First-principles data

Crystal & Symmetry & System & Theory & Remark & Result \\
\hline
MnPdP (1 0 0) & P4/nmm, no. 129 & 9.1 Å thick film & DFT-PBEsol & - & density of states within about 0.2 eV of the Fermi energy 0.674 states/eV per atom; spin polarisation of the electronic states near the Fermi level -11.02 %; largest atomic spin magnetic moment 2.785 μB \\
Ta$_{3}$WRu$_{2}$ & - & thin film exposing the (101) face, ~9 Å thick ({310} of the parent cubic lattice) & optB88-vdW & - & density of states within about 0.2 eV of the Fermi energy 0.862 states/eV per atom \\
epsilon-dititanium nitride (1 1 0) & - & 10.4 Å thick film & BEEF-vdW & - & density of states within about 0.2 eV of the Fermi energy 0.823 states/eV per atom \\
Pt2Al & Pnma & (100) surface, 8.1 Å film & mBEEF & - & density of states within about 0.2 eV of the Fermi energy 0.447 states/eV per atom \\
NbPdSi (0 1 0) & Pnma, no. 62 & 9.4 Å thick film & r2SCAN+D3(BJ)-ATM & - & density of states within about 0.2 eV of the Fermi energy 0.699 states/eV per atom \\
YCo$_{2}$Si$_{2}$ & I4/mmm, no. 139 & - & r2SCAN-L & - & density of states within about 0.2 eV of the Fermi energy 0.545 states/eV per atom \\
Cu2MoCl6 & R-3 & - & MS-B86bl & - & density of states within about 0.2 eV of the Fermi energy 0.480 states/eV per atom; spin polarisation of the electronic states near the Fermi level 99.88 %; largest atomic spin magnetic moment 1.999 μB \\
HfZr3N2 & Amm2 & (010) surface, 11.4 Å film & DFT-HSE06 & - & density of states within about 0.2 eV of the Fermi energy 0.424 states/eV per atom \\
Hf$_{2}$CoN$_{2}$ (0 0 1) & I4/mmm, no. 139 & 17.4 Å thick film & DFT-HSE06 & - & density of states within about 0.2 eV of the Fermi energy 0.217 states/eV per atom \\
Ni5SnSe2 & I4/mmm & sheet, 2 layers & rVV10 & - & density of states within about 0.2 eV of the Fermi energy 0.661 states/eV per atom \\
Au2Ag2SnBi & I4mm & (100) surface, 6.2 Å film & DFT-r2SCAN & doubtful & density of states within about 0.2 eV of the Fermi energy 0.233 states/eV per atom \\
NiHfAs$_{2}$ (1 0 0) & P4/nmm, no. 129 & 9.5 Å thick film & DFT-HSE06 & - & density of states within about 0.2 eV of the Fermi energy 0.368 states/eV per atom \\
ZrCu2Zn & Fm-3m & - & DFT-HSE06 & - & density of states within about 0.2 eV of the Fermi energy 0.240 states/eV per atom; average Fermi velocity 6.858 10⁵ m/s \\
TiTa$_{4}$W$_{5}$ (1 0 1) & P4/mmm, no. 123 & 9.4 Å thick film & DFT-HSE06 & - & density of states within about 0.2 eV of the Fermi energy 0.609 states/eV per atom \\
CaBi & P6$_{3}$/mmc, no. 194 & - & DFT-PBEsol & - & density of states within about 0.2 eV of the Fermi energy 0.342 states/eV per atom; average Fermi velocity 7.720 10⁵ m/s \\
MnHfSb2 & P-3m1 & - & DFT-r2SCAN & - & density of states within about 0.2 eV of the Fermi energy 0.422 states/eV per atom; average Fermi velocity 6.122 10⁵ m/s; spin polarisation of the electronic states near the Fermi level 5.91 %; largest atomic spin magnetic moment 3.699 μB \\
Sc$_{4}$CNO$_{2}$ (1 0 0) & I4/mmm, no. 139 & 6.7 Å thick film & HISS & - & density of states within about 0.2 eV of the Fermi energy 0.177 states/eV per atom \\
MoCS (0 1 0) & Cmc2$_{1}$, no. 36 & 10.1 Å thick film & DFT-PBEsol & - & density of states within about 0.2 eV of the Fermi energy 0.319 states/eV per atom \\
Ir$_{2}$Rh & Immm, no. 71 & - & DFT (LDA) & - & density of states within about 0.2 eV of the Fermi energy 0.991 states/eV per atom; average Fermi velocity 5.552 10⁵ m/s \\
RhNi2Al3 & P4/mmm & (110) surface, 12.3 Å film & DFT-PBEsol & - & density of states within about 0.2 eV of the Fermi energy 0.479 states/eV per atom \\
Ga$_{3}$Bi (10$\bar{1}$0) & P6$_{3}$/mmc, no. 194 & 5.7 Å thick film & DFT-PBEsol & doubtful & density of states within about 0.2 eV of the Fermi energy 0.420 states/eV per atom \\
Mg3Zn2Sn & P4/mmm & (110) surface, 11.7 Å film & r2SCAN+SOC & - & density of states within about 0.2 eV of the Fermi energy 0.364 states/eV per atom \\
V2Ru & P-3m1 & (10-11) surface, 10.7 Å film & DFT-HSE06 & - & density of states within about 0.2 eV of the Fermi energy 0.607 states/eV per atom \\
CaRu$_{2}$As$_{2}$ (1 0 0) & I4/mmm, no. 139 & 4.2 Å thick film & WC & - & density of states within about 0.2 eV of the Fermi energy 1.072 states/eV per atom \\